RbLiH2I4 (I222)
functional: LDA
E_form: -0.98 eV per atom

TiWInC (P63mc)
functional: HSE
E_form: -0.40 eV per atom